Computed values

DFT (PBEsol) predicts that AgCuAl₂ in Cm (+1.6% uniaxial strain along [001]) has a density of states N(E) averaged over approximately EF ± 0.2 eV of 0.336 states/eV per atom and an average vF of 9.616 10⁵ m/s.
DFT (PBE) predicts that ThCr2Si2-type BaPd2As2 in I4/mmm (+3.6% biaxial strain in the (001) plane, other dimensions held) has a density of states N(E) averaged over approximately EF ± 0.2 eV of 0.458 states/eV per atom.
WC gives Li₃In in Fm-3m (on the lattice of Li3Cd) a density of states N(E) averaged over approximately EF ± 0.2 eV of 0.392 states/eV per atom and an average vF of 8.546 10⁵ m/s.
DFT (PBEsol) gives Y₂AlSi₂ in Immm (-0.75% biaxial strain in the (001) plane) a density of states N(E) averaged over approximately EF ± 0.2 eV of 0.460 states/eV per atom, a strain-induced change in total energy of 1.345 meV atom⁻¹ and a mean biaxial stress (tension positive) of -1.413 GPa.